When the O atom (of those within 4 Å) whose 1s level changes most at an O vacancy (charge +2) in amorphous In-Ga mixed oxide with a molar In-to-Ga ratio of 3:1 is calculated with LAK ΔSCF on r2SCAN geometries (remark: not checked against measurements; a learned potential made the glass; some sites aren't minima in HSE06; some sites include a lasting rearrangement of the glass), the scatter (1σ) of the core-level O 1s binding-energy shift (over 35 sites) is 0.43 eV.
When a 3-atom Mn cluster on Ru(0001) covered by a full monolayer of H in fcc hollow sites (best structure from the search, no reaction with the substrate) is calculated with RPBE (remark: the same calculation in r2SCAN+rVV10 missed its lab check; rests on an intact structure that is metastable against reacting with the surface), the binding energy per atom against isolated adatoms (positive if bound) is 0.33 eV, the energy to detach one atom as an isolated adatom is 0.70 eV and the binding energy per atom against free atoms (positive if bound) is 2.37 eV.